Within PBEsol, Cl$_{\mathrm{S}}$ (next to 2 Cd and 2 Zn) in Cd$_{3}$Zn$_{3}$S$_{2}$Se$_{4}$ [No. 6] (1 in every 4 substituted) is found to have a substitution energy of 0.89 eV. Au substituting for Cu in Pt2CuAl [P4/mmm] (1 in 8) was studied in optB88-vdW (remark: doubtful: it includes the strain energy of another functional's geometry), where its substitution energy equals 0.75 eV.